First-principles data

r2SCAN with semicore states run on a-In-Ga-O (cation ratio In:Ga = 3:1), O atom (bonded to 3 In at 2.07 to 2.12 Å), quenched, defect-free, sample ID 6 (remark: such values missed their lab check; a learned potential made the glass) finished: electric quadrupole coupling constant C_Q of the O-17 nucleus = 4.29 MHz
r2SCAN run on a-Ga-Zn-O (cation ratio Ga:Zn = 2:1), Ga atom (bonded to 4 O; 2.19 Å from the defect) at an O vacancy (charge 0; the missing O was bonded to 3 Ga; nearest metals Ga at 1.5 Å, Ga at 1.9 Å, Ga at 2.2 Å, Ga at 3.1 Å and Zn at 3.4 Å) (remark: not checked against measurements; a learned potential made the glass; includes a lasting rearrangement of the glass; with the core hole its sign may differ) finished: Ga 1s BE shift (initial state only) vs. mean Ga BE of the defect-free film = 0.57 eV, ΔE_B(Ga 1s, initial state) with respect to the same site in the defect-free cell = -0.05 eV
r2SCAN+rVV10 run on magnesium- and zirconium-codoped wurtzite AlN, with 16.7% and 16.7% of cation sites occupied, respectively, (0001) film with ε_xx = ε_yy = -3% in the film plane, one Al32Mg8Zr8N48 SQS supercell, all dipoles reversed together via the layered hexagonal structure (remark: not checked against measurements) finished: polarisation switching barrier = 476.4 meV per formula unit, energy offset of the reversed-polarization state from the starting state, without dopant migration = -5.2 meV per formula unit, ½ΔP on switching, c-axis component = 132.7 μC/cm²
RPBE on r2SCAN geometries run on boron nitride, recoiling B atom, hexagonal BN structure, atom with 3 N neighbours, 192 atoms at 0 K, lattice from r2SCAN+rVV10, recoil direction [1 -0.49 -0.51 -0.02] (31° from a bond), passing 0.1 Å from the B atom 2.5 Å along the path, one run with a 67.5 eV recoil (remark: not checked against measurements) finished: stored energy of the relaxed damage = 13.79 eV
HSE06 run on IGZO (P2/m), tungsten substitutional on gallium, Ga and Zn ordered in rows, charge +2, spin 1/2, about Cs symmetry, nucleus: In with 6 O at 2.12 to 2.29 Å, 3.69 Å from the atom with the most spin, mean of 2 alike (remark: sensitive to the k-mesh) finished: Voronoi spin population of the atom = 0.002 electrons, s-projected spin magnetization within the atom's PAW sphere = 0.001 electrons, p-projected spin magnetization within the atom's PAW sphere = 0.001 electrons
rev-vdW-DF2//r2SCAN+rVV10 run on atomic N adsorbed on GaN(0001), with three F for every four top Ga atoms, coverage 0.95 per nm² (remark: not checked against measurements; the slab has an unscreened polarization field; a bond of the surface opens) finished: adsorption energy, defined as E(adsorbate/surface) − E(surface) − E(free adsorbate) = -2.24 eV, ΔE_ads relative to ½ N2(g) = 2.92 eV
HSE06-D3//r2SCAN+rVV10 run on GeH4 adsorbed on bare GaAs(110), coverage 0.74 per nm², intact (remark: the same calculation in r2SCAN+rVV10 missed its lab check) finished: adsorption energy, defined as E(adsorbate/surface) − E(surface) − E(free adsorbate) = -0.48 eV
r2SCAN run on a-Ga-Zn-O (cation ratio Ga:Zn = 5:1), Zn atom (neighbours O at 1.92, 1.97, 2.03, 2.10 and 2.37 Å; nearest metal Zn at 3.00 Å; 4.25 Å from the defect) at an O vacancy with two H 3.8 and 4.0 Å away (charge +1; as unbonded H and H on metal; the missing O was bonded to 3 Ga; the metals nearest to the vacant site are Ga at 1.7 Å, Ga at 2.1 Å, Ga at 2.5 Å, Ga at 3.0 Å and Ga at 3.4 Å) (remark: a learned potential made the glass; this form is never the stable one in HSE06) finished: s-projected atomic spin population (PAW sphere) = 0.001 electrons, p-projected spin density integrated over the atomic PAW sphere = 0.001 electrons, d-projected spin population within the atomic PAW sphere = 0.002 electrons
rev-vdW-DF2 on r2SCAN+rVV10 geometries run on In on free-standing pristine 1L h-BN under +6% biaxial strain (tensile) (remark: the same calculation in r2SCAN+rVV10 missed its lab check) finished: E_sheet + E_free atom − E_sheet+atom at the most stable site = 0.36 eV, transition-state energy relative to the isolated atom, for passage through the sheet = 6.40 eV
RPBE//r2SCAN+rVV10 run on Si(100)-(2×1):F with one F per dimer atom, etch step F2(g) → F (on a further Si) + F (on the site's own Si), with the surface's Si-Si (the named bond) parted (the first reaction of F2 near the Si-Si back bond of (*O)(*Si)(*SiF)SiF; O inserted in one of its back bonds), periodic slab with a lateral area of 1.18 nm² (remark: not checked against measurements) finished: energy change on adsorption of the intact reactant (negative if bound) = 0.18 eV, reaction energy ΔE_r (product relative to isolated reactants) = -5.52 eV
LDA run on Mg/Mo co-substituted AlN in the layered hexagonal phase, kept flat, with cation-site fractions of 37.5% and 12.5%, respectively, zero stress, one Al24Mg18Mo6N48 special quasirandom structure (SQS) (remark: not checked against measurements) finished: a-axis lattice constant = 3.392 Å, unit-cell edge c = 4.235 Å
LDA on r2SCAN+rVV10 geometries run on a shorted capacitor of polar (Pca21) HfO2 (001) between Ti-ended TiN(111) electrodes, 8 cation planes thick, rock-salt TiN strained to fit the film, abrupt single-domain model, polarization counted from cubic fluorite, polarized from bottom to top, with one O moved from the film's outermost layer into the electrode at the top interface, one per 79 Å², neutral cell (remark: the same calculation in r2SCAN+rVV10 missed its lab check; an electrode reconstructed; the defect may be spread over several sites) finished: energy cost of moving the O atom from the film into the electrode = -0.19 eV